germanium (Ge), Fe_i center, at the measured lattice, charge +1, spin 3/2, about C3v symmetry, nucleus: Ge with 4 Ge at 2.45 to 2.52 Å and 1 Fe at 2.52 Å, 2.52 Å from the atom with the most spin, mean of 3 alike by PBEsol on HSE06 geometries (remark: the isotropic part lacks core polarization) → isotropic hyperfine coupling A_iso of the ⁷³Ge nucleus 0.52 MHz, anisotropic ⁷³Ge hyperfine coupling constant b (A∥ = a + 2b) 0.67 MHz
rutile germanium dioxide (space group P42/mnm, no. 136), nearest-neighbor As_Ge–v_Ge pair, charge -2, spin 1/2, about C1 symmetry, nucleus: Ge with 6 O at 1.87 to 1.92 Å, 1.92 Å from the atom with the most spin by PBEsol on HSE06 geometries (remark: the isotropic part lacks core polarization) → isotropic hyperfine coupling A_iso of the ⁷³Ge nucleus 11.2 MHz, anisotropic ⁷³Ge hyperfine coupling constant b (A∥ = a + 2b) 0.19 MHz